We ran HSE06-D3(BJ)//r2SCAN+rVV10 on the reaction Zn(C2H5)* + F* → Zn vacancy + ZnF(C2H5)(g) at a top Zn atom (originally bonded to 4 F and 1 O) on fluorinated wurtzite ZnO(10-10), with 11.9 F per nm² (1.34 nm² cell) (remark: not checked against measurements; the surface is metastable, as it has a lower form) and found that its desorption energy of the etching product is 1.74 eV.
We ran r2SCAN+rVV10 on the reaction Ga(CH3)2* + F* → GaF(CH3)2(g) at the added Ga atom (originally bonded to 6 F) on GaF3(01-12) carrying one additional GaF3 formula unit (lateral cell area of 2.01 nm²) (remark: not checked against measurements; a state may be metastable) and found that its desorption energy of the etching product is 2.73 eV.
We ran ωB97M-V//r2SCAN+rVV10 on the reaction Al(hfac)3* → Al vacancy + Al(hfac)3(g) at a top Al atom (originally bonded to 2 O and 2 F) on a-Al2O3 with an areal fluorine density of 7.2×10¹⁴ cm⁻² (lateral cell area of 1.11 nm²) (remark: not checked against measurements; a state may be metastable; crowded by its periodic images; one patch of a glass that a learned potential made; the surface is metastable, as it has a lower form) and found that its desorption energy of the etching product is 1.70 eV.
We ran r2SCAN+rVV10 on the reaction AlH2* + F* → Al vacancy + AlH2F(g) at a top Al atom (originally bonded to 5 F) on amorphous AlF3 (1.39 nm² cell) (remark: not checked against measurements; a state may be metastable; one site of one small amorphous model) and found that its desorption energy of the etching product is 3.76 eV.
When the reaction Zr(CH3)4* → Zr vacancy + Zr(CH3)4(g) at a top Zr atom (originally bonded to 6 F) on (-111) surface of β-ZrF4 (lateral cell area of 1.80 nm²) is calculated with RPBE//r2SCAN+rVV10 (remark: not checked against measurements), the desorption energy of the etching product is -0.50 eV.
When the reaction Hf(acac)2* + 2 F* → Hf vacancy + HfF2(acac)2(g) at a top Hf atom (originally bonded to 6 F) on HfF4(100) (lateral cell area of 1.52 nm²) is calculated with r2SCAN+rVV10 (remark: not checked against measurements; a state may be metastable), the desorption energy of the etching product is 4.48 eV.
We ran r2SCAN+rVV10 on the reaction Hf(hfac)3* + F* → Hf vacancy + HfF(hfac)3(g) at a top Hf atom (originally bonded to 5 F and 1 O) on amorphous HfO2 with 6.7 F per nm² (1.19 nm² cell) (remark: not checked against measurements; a state may be metastable; crowded by its periodic images; one patch of a glass that a learned potential made; the surface is metastable, as it has a lower form) and found that its desorption energy of the etching product is 4.51 eV.
When the reaction LiBr* → Li vacancy + LiBr(g) at a top Li atom (originally bonded to 5 F) on LiF(100) (lateral cell area of 1.18 nm²) is calculated with r2SCAN+rVV10 (remark: not checked against measurements), the desorption energy of the etching product is 3.33 eV.
When the reaction InCl3(NH3)2* + 3 H* (on O) → In vacancy holding 3 H + InCl3(NH3)2(g) at a top In atom (originally bonded to 5 O) on bare bixbyite In2O3(111) (1.78 nm² cell) is calculated with r2SCAN+rVV10 (remark: not checked against measurements), the desorption energy of the etching product is 3.31 eV.
When the reaction Al(py)* + 3 F* → Al vacancy + AlF3(py)(g) (py = pyridine) at a top Al atom (originally bonded to 4 F and 2 O) on AlOF in amorphous form (rebuilt surface, 1.39 nm² simulation cell) is calculated with ωB97M-V//r2SCAN+rVV10 (remark: not checked against measurements; a state may be metastable; one site of one small amorphous model), the desorption energy of the etching product is 4.96 eV.
We ran HSE06-D3(BJ)//r2SCAN+rVV10 on the reaction InH* + 2 F* → In vacancy + InHF2(g) at a top In atom (originally bonded to 6 F) on InF3(01-12) (lateral cell area of 1.17 nm²) (remark: not checked against measurements; a state may be metastable) and found that its desorption energy of the etching product is 3.69 eV.
We ran RPBE//r2SCAN+rVV10 on the reaction Sc(TMEDA)* + 3 F* → Sc vacancy + ScF3(TMEDA)(g) (TMEDA = tetramethylethylenediamine) at a top Sc atom (originally bonded to 5 F) on ScF3(100) slab at its fivefold-coordinated site (lateral cell area of 1.62 nm²) (remark: not checked against measurements; the vacancy's form may be peculiar to r2SCAN+rVV10) and found that its desorption energy of the etching product is 3.14 eV.
We ran RPBE//r2SCAN+rVV10 on the reaction La(py)* + 3 F* → La vacancy + LaF3(py)(g) (py = pyridine) at a top La atom (originally bonded to 9 F) on LaF3(0001) (lateral cell area of 1.33 nm²) (remark: not checked against measurements) and found that its desorption energy of the etching product is 2.42 eV.
We ran RPBE//r2SCAN+rVV10 on the reaction Mg(PMe3)2* + 2 Cl* → Mg vacancy + MgCl2(PMe3)2(g) at a top Mg atom (originally bonded to 5 Cl) on MgCl2(10-14) (lateral cell area of 1.56 nm²) (remark: not checked against measurements; a state may be metastable) and found that its desorption energy of the etching product is 0.25 eV.
We ran RPBE//r2SCAN+rVV10 on the reaction Y* + 3 F* → Y vacancy + YF3(g) at a top Y atom (originally bonded to 3 O and 3 F) on fluorinated bixbyite Y2O3(111), with 3.1 F per nm² (1.94 nm² cell) (remark: not checked against measurements) and found that its desorption energy of the etching product is 6.10 eV.
We ran RPBE//r2SCAN+rVV10 on the reaction Hf(NH3)2* + 4 F* → Hf vacancy + HfF4(NH3)2(g) at a top Hf atom (originally bonded to already come out onto the surface, 6.3 Å from its site, and has 6 F) on fluorinated (-111) surface of monoclinic HfO2 with 18.3 F atoms per nm² (rebuilt surface, 1.31 nm² simulation cell) (remark: not checked against measurements; the surface has many rebuilt forms, and lower ones may exist; the surface is metastable, as it has a lower form) and found that its desorption energy of the etching product is 1.00 eV.
When the reaction Pd(TMEDA)* + 2 Cl* → Pd vacancy + PdCl2(TMEDA)(g) (TMEDA = tetramethylethylenediamine) at a top Pd atom (originally bonded to 4 Cl) on α-PdCl2(110) surface (lateral cell area of 1.55 nm²) is calculated with r2SCAN+rVV10 (remark: not checked against measurements), the desorption energy of the etching product is 3.36 eV.
We ran RPBE//r2SCAN+rVV10 on the reaction MgI* + F* → Mg vacancy + MgFI(g) at a top Mg atom (originally bonded to 5 F) on MgF2(110) (1.58 nm² cell) (remark: not checked against measurements) and found that its desorption energy of the etching product is 3.29 eV.
When the reaction Hf(py)2* + 4 F* → Hf vacancy + HfF4(py)2(g) (py = pyridine) at a top Hf atom (originally bonded to 6 F) on amorphous HfF4 (1.39 nm² cell) is calculated with r2SCAN+rVV10 (remark: not checked against measurements; a state may be metastable; one site of one small amorphous model), the desorption energy of the etching product is 3.60 eV.
When the reaction Ga(acac)2* + F* → Ga vacancy + GaF(acac)2(g) at a top Ga atom (originally bonded to 3 F and 2 O) on fluorinated β-Ga2O3(010) with 11.6×10¹⁴ F/cm² (lateral cell area of 1.37 nm²) is calculated with ωB97M-V//r2SCAN+rVV10 (remark: not checked against measurements; a state may be metastable; the surface is metastable, as it has a lower form), the desorption energy of the etching product is 5.21 eV.
We ran rev-vdW-DF2//r2SCAN+rVV10 on the reaction Sn(acac)2* + 2 F* → Sn vacancy + SnF2(acac)2(g) at a top Sn atom (originally bonded to 5 O and 1 F) on fluorinated rutile SnO2 (110) facet with 9.3 × 10¹⁴ F atoms/cm² (lateral cell area of 1.29 nm²) (remark: not checked against measurements; a state may be metastable; sensitive to the slab's thickness) and found that its desorption energy of the etching product is 2.69 eV.